Simulation summary

- wurtzite GaN, Ca–Si defect pair (Ca$_\text{Ga}$–Si$_\text{Ga}$), charge 0, C1 symmetry, local vibrational mode: the 8th highest of 9, in a phonon gap: DFT-r2SCAN proportion of the vibrational mode's kinetic energy localised on the silicon of the defect 0.41, modal KE fraction (N neighbour, 1.79 Å from defect Si) 0.13, modal KE fraction (N neighbour, 1.78 Å from defect Si) 0.11, modal KE fraction (N neighbour, 1.80 Å from defect Si) 0.04, mode KE fraction on one nearby Ca 0.03, angle between the c axis and the displacement of the defect Si atom 85 degrees